Calculated properties

We ran optB88-vdW//rev-vdW-DF2 on a cyclopentadienyl (Cp) adlayer on Ir(100) (simulation cell of 1.19 nm² in the surface plane) (remark: not checked against measurements; a forced packing, past saturation) and found that its average formation energy per adsorbate at a coverage of 4.2 nm⁻², relative to gas-phase CH4 and H2 is 4.37 eV.